Simulation summary

HSE06 on r2SCAN geometries predicts that an O atom (bonded to 3 In and 1 Zn at 2.04 to 2.24 Å) in amorphous In-Zn mixed oxide with a molar In-to-Zn ratio of 2:1 (defect-free quenched configuration #3) (remark: such values missed their lab check; a learned potential made the glass) has a nuclear quadrupole coupling constant C_Q of ¹⁷O of -1.50 MHz.
r2SCAN meta-GGA predicts that an O atom (bonded to 3 Ga; 2.87 Å from the defect) at an O vacancy (charge 0; the missing O was bonded to 2 Ga and 1 Zn; nearest metals Ga at 1.6 Å, Ga at 1.6 Å, Zn at 2.3 Å, Ga at 2.9 Å and Ga at 3.2 Å) in amorphous Ga-Zn mixed oxide with a molar Ga-to-Zn ratio of 5:1 (remark: such values missed their lab check; a learned potential made the glass) has a nuclear quadrupole coupling constant C_Q of ¹⁷O of 6.18 MHz and an electric-field-gradient (EFG) asymmetry η of 0.38.
r2SCAN meta-GGA gives an O atom (bonded to 2 In and 1 Ga at 1.83 to 2.13 Å) (the higher in coupling of 2 such) in a-InGaZnO (In:Ga:Zn = 3:2:1) (defect-free quenched configuration #5) (remark: such values missed their lab check; a learned potential made the glass) a nuclear quadrupole coupling constant C_Q of ¹⁷O of 5.86 MHz and an electric-field-gradient (EFG) asymmetry η of 0.48.
r2SCAN meta-GGA gives an O atom (bonded to 1 In and 2 Ga; 3.29 Å from the defect) at interstitial H (charge -1; as H on metal; nearest metals Ga at 1.7 Å, In at 2.2 Å, Ga at 2.8 Å, Zn at 2.9 Å and In at 3.0 Å) in a-InGaZnO (In:Ga:Zn = 2:3:1) (remark: such values missed their lab check; a learned potential made the glass; usually not the lowest form at this charge; includes a lasting rearrangement of the glass) a nuclear quadrupole coupling constant C_Q of ¹⁷O of 4.79 MHz and an electric-field-gradient (EFG) asymmetry η of 0.50.
HSE06 on r2SCAN geometries predicts that an O atom (bonded to 1 Ga and 3 Zn at 1.89 to 2.33 Å) in amorphous Ga-Zn mixed oxide with a molar Ga-to-Zn ratio of 2:1 (defect-free quenched configuration #7) (remark: such values missed their lab check; a learned potential made the glass) has a nuclear quadrupole coupling constant C_Q of ¹⁷O of 3.79 MHz.
HSE06 on r2SCAN geometries gives an O atom (bonded to 4 In; to 3 In without the defect; 3.16 Å from the defect) at interstitial H (charge -1; as a hydroxyl; nearest metals Ga at 2.4 Å, In at 2.5 Å, In at 2.6 Å, In at 2.6 Å and In at 2.9 Å) in amorphous In-Ga oxide (In:Ga = 2:1) (remark: such values missed their lab check; a learned potential made the glass; it may ionize in a larger cell; metals trap two of the electrons, and in HSE06 such forms are almost never as stable as charge +1) a nuclear quadrupole coupling constant C_Q of ¹⁷O of -2.62 MHz.
HSE06 on r2SCAN geometries predicts that an O atom (bonded to 1 In and 2 Ga; 3.55 Å from the defect) at interstitial H (charge +1; as a hydroxyl; nearest metals Ga at 2.4 Å, Ga at 2.4 Å, Ga at 2.8 Å, Zn at 2.9 Å and Ga at 3.0 Å) in a-InGaZnO (In:Ga:Zn = 1:4:1) (remark: such values missed their lab check; a learned potential made the glass) has a nuclear quadrupole coupling constant C_Q of ¹⁷O of 6.31 MHz.
HSE06 on r2SCAN geometries predicts that an O atom (bonded to 1 In and 2 Ga; 2.89 Å from the defect) at an O vacancy (charge +2; the missing O was bonded to 1 In and 2 Ga; nearest metals Ga at 1.9 Å, Ga at 2.1 Å, In at 2.4 Å, In at 3.4 Å and In at 3.6 Å) in amorphous In-Ga mixed oxide with a molar In-to-Ga ratio of 1:1 (remark: such values missed their lab check; a learned potential made the glass) has a nuclear quadrupole coupling constant C_Q of ¹⁷O of 5.33 MHz.